DFT results

K2AgVCl6 in C2/m, #12
functional: r2SCAN+U+rVV10 shifted to the HSE06 gap
static index of refraction (electronic only): 1.78
high-frequency dielectric constant: 3.18
refractive index at 589 nm: 1.84
Δn(λ → ∞): 0.096
optical anisotropy Δn (589 nm): 0.143
direct absorption onset at α = 1 μm⁻¹: 2.66 eV

ZnRu2O6 in P4_2/mnm, #136
functional: r2SCAN shifted to the HSE06 gap
static index of refraction (electronic only): 3.53
high-frequency dielectric constant: 12.4
refractive index at 589 nm: 4.55
Δn(λ → ∞): 0.217
optical anisotropy Δn (589 nm): 1.897
direct absorption onset at α = 1 μm⁻¹: 1.43 eV

RbAgGa2Cl8 in P-3, #147
functional: r2SCAN+rVV10 shifted to the HSE06 gap
static index of refraction (electronic only): 1.74
high-frequency dielectric constant: 3.02
refractive index at 589 nm: 1.76
Δn(λ → ∞): 0.006
optical anisotropy Δn (589 nm): 0.007
νd: 41

Na4MgSi2Te6 in C2, #5
functional: r2SCAN+rVV10 shifted to the HSE06 gap
static index of refraction (electronic only): 2.51
high-frequency dielectric constant: 6.32
refractive index at 589 nm: 2.75
Δn(λ → ∞): 0.200
optical anisotropy Δn (589 nm): 0.257
direct absorption onset at α = 1 μm⁻¹: 2.76 eV

NaLi2NpBr8 in P-1, #2
functional: r2SCAN+rVV10 shifted to the HSE06 gap
static index of refraction (electronic only): 2.12
high-frequency dielectric constant: 4.51
refractive index at 589 nm: 2.05
Δn(λ → ∞): 0.189
optical anisotropy Δn (589 nm): 0.506
direct absorption onset at α = 1 μm⁻¹: 1.25 eV

Ba2CdP2 in Cmc2_1, #36
functional: r2SCAN+rVV10 shifted to the HSE06 gap
static index of refraction (electronic only): 2.94
high-frequency dielectric constant: 8.65
refractive index at 589 nm: 3.55
Δn(λ → ∞): 0.023
optical anisotropy Δn (589 nm): 0.118
direct absorption onset at α = 1 μm⁻¹: 1.63 eV

AgTeO4 in C2/c, #15
functional: r2SCAN shifted to the HSE06 gap
static index of refraction (electronic only): 2.58
high-frequency dielectric constant: 6.67
refractive index at 589 nm: 4.14
Δn(λ → ∞): 1.054
optical anisotropy Δn (589 nm): 2.589
direct absorption onset at α = 1 μm⁻¹: 1.86 eV

La3Co2ScO9 in P-3m1
functional: r2SCAN+U shifted to the HSE06 gap
static index of refraction (electronic only): 2.27
high-frequency dielectric constant: 5.15
refractive index at 589 nm: 2.34
Δn(λ → ∞): 0.002
optical anisotropy Δn (589 nm): 0.002
νd: 24